Calculated properties

| Formula | Space group | Theory | Volume of the MLFF-optimized structure without DFT optimization [Å³ per atom] | MLFF formation energy E_form of the MLFF-optimised structure without DFT re-optimisation [eV atom⁻¹] | MLIP energy above competing phases (MLIP-relaxed structure, no DFT relaxation) [meV atom⁻¹] | lab value |
|---|---|---|---|---|---|---|
| beryllium carbonate | Pmmn, No. 59 | a learned potential, on a structure that the potential relaxed and DFT didn't | 9.28 | -2.032 | 146 | BeCO3 (phase not stated): formation enthalpy -234.6 kcal/mol, or -2.035 eV/atom (298 K) |
| Hg₂Ti₄N₃ | P-3m1, No. 164 | a learned potential, on a structure that the potential relaxed and DFT didn't | 12.53 | -1.280 | 11 | - |
| Nb₃P₇ | Cm, No. 8 | a learned potential, on a structure that the potential relaxed and DFT didn't | 15.70 | -0.694 | 12 | - |
| cupric chromate | I-4, No. 82 | a learned potential, on a structure that the potential relaxed and DFT didn't | 13.79 | -1.258 | 90 | - |